Calculated properties

At the rev-vdW-DF2 level, VSnNbS6 (Cm) shows a cell volume per atom of 19.8 Å3/atom.

At the optB88-vdW level, Cs3RhO4 (I4/mmm) (remark: doubtful: it includes the strain energy of another functional's geometry) shows an enthalpy of formation of -1.36 eV/atom.

At the DFT (PBEsol) level, Cs2NpCl6 (Fm-3m) shows a magnetic moment of 0.33 μ_B/atom.

At the DFT (PBEsol) level, VS (Pnma) (-1.6% uniaxial strain along [100]) shows an average DOS within approximately ±0.2 eV of the Fermi level of 0.890 states/eV per atom, a strain-induced change in total energy of 1.269 meV atom⁻¹ and a uniaxial stress (tension positive) of -1.955 GPa.

According to PET-MAD-S 1.6 (machine-learned potential), HfSiC2 (P-4m2) has an enthalpy of formation of -0.15 eV/atom.

According to DFT (r2SCAN), Si6CSn4Ge (P1) (at 6 GPa) (remark: doubtful: the gap is so narrow that the bands may be crossed or inverted) has a calculated band gap Eg of 0.06 eV.

According to DFT (r2SCAN), lithium hydride (Fm-3m) has a K0 of 35 GPa. As measured, it has a bulk modulus of 32.5 GPa (polycrystal, 298 K, 7Li isotope, adiabatic, ultrasound).

At the DFT-LDA level, C6H8Te4 (P1) (at 4 GPa) shows an electron band mass of 0.71 m_0.

According to DFT (r2SCAN), TaMoSi2 (R-3m) has an a-axis lattice constant of 3.595 Å, a cell length c of 17.38 Å, a crystallographic density Dx of 8.532 g/cm3 and a ⟨dNN⟩ of 2.515 Å.

According to r2SCAN+D3(BJ), In2Al3As3Sb2 (Imm2) (under biaxial strain of +1% in the (001) plane) has a calculated minimum direct band gap of 0.775 eV.

At the SOGGA level, HgIn4As4Te (R3m) shows a calculated band gap Eg of 0.00 eV.

According to DFT (r2SCAN), Nb3Si2 (P4/mbm) (biaxially strained by +1.6% in the (100) plane, cell otherwise fixed) has an average DOS within approximately ±0.2 eV of the Fermi level of 0.639 states/eV per atom, a strain-induced change in total energy of 10.65 meV atom⁻¹ and an average in-plane stress (σxx + σyy)/2 (tensile > 0) of 6.882 GPa.

At the DFT (PBEsol) level, Ca5Bi2O2 (P4/mmm) (under biaxial strain of +3.6% in the (001) plane) shows a calculated band gap Eg of 0.83 eV.

At the PET-OMat-S (machine-learned potential) level, CoRh (Pnma) shows a GH of 90.68 GPa, a VRH-averaged elastic modulus E of 217.0 GPa, a νH of 0.196, a polycrystalline P-wave velocity of 4.754 km/s, a S-wave velocity of the polycrystalline material of 2.922 km/s and a Debye characteristic temperature from elastic data of 412.0 K.

According to M06-HF, Bi2YS4Cl (C2/m) (at 0.5 GPa) has a calculated band gap Eg of 6.90 eV.

According to PET-MAD-S 1.6 (machine-learned potential), Pd4Ag5 (Immm) (biaxially strained by +3% in the (100) plane, cell otherwise fixed) has a strain-induced change in total energy of 20.42 meV atom⁻¹ and an average in-plane stress (σxx + σyy)/2 (tensile > 0) of 6.234 GPa.